We ran DFT-PBEsol on Heusler MgNi2Sn (remark: not checked against measurements) and found that its combined area of the spin-up and spin-down Fermi surfaces is 37.6 Å⁻², its ⟨vF⟩ is 7.00 ×10⁵ m/s and its Fermi-level DOS per atom is 0.482 states/(eV atom).

We ran DFT (LDA) on polar orthorhombic (Pca21) ZrO2 with Y on 3.12% of the cation sites and F on 1.56% of the anion sites (stress-free, one quasi-random Zr31YO63F cell, single domain, axis 1 the long one and 3 along the polarization as counted from fluorite) (remark: not checked against measurements) and found that its piezoelectric modulus d33 is -3.4 pm/V, its piezoelectric modulus d31 is -0.6 pm/V, its piezoelectric modulus d32 is -2.9 pm/V, its piezoelectric modulus d15 is -2.0 pm/V, its piezoelectric modulus d24 is 8.9 pm/V and its piezoelectric strain coefficient d33,f of a laterally clamped film, along c is -4.64 pm/V.

When gaseous IrOCl4 (name: tetrachlorooxoiridium) is calculated with ωB97M-V//ωB97X-D3(BJ) (remark: spin-contaminated), the E(anion, optimized) − E(anion, neutral geometry) is -0.68 eV.

When the gas-phase reaction ReH(CO)5 → ReH(CO)4 + CO is calculated with PBE0-D3(BJ), the d(Re-C) to the leaving ligand in the reactant is 1.989 Å, the Wiberg-Mayer bond order to the leaving group (total) is 0.82, the relaxed force constant (1/compliance constant) of the scissile bond is 274 N/m, the q_Bader(leaving ligand) in the reactant is -0.19 e and the vertical electronic dissociation energy (unrelaxed fragments) is 240 kJ/mol.